Calculated properties

Calculations on the (140) surface of CoPd5Ge3 (Amm2) with DFT (r2SCAN) yield a work function of 4.7 eV.

With PBEsol+DMFT at 600 K with a fixed double counting, paramagnetic, we obtain for rhombohedral Ti₆N (R3̄) (double counting: fixed, bands: pbesol, kelvin: 600) an energy gap from paramagnetic DMFT of 0.0 eV, an effective mass enhancement from dynamical mean-field theory of 1.18, a Sommerfeld constant per formula unit calculated within DMFT of 18.2 mJ/(mol K²), a largest dynamically screened local magnetic moment along a single axis in the paramagnetic phase (DMFT) of 0.07 μ_B and a largest single-axis instantaneous local moment from dynamical mean-field theory of 1.63 μ_B.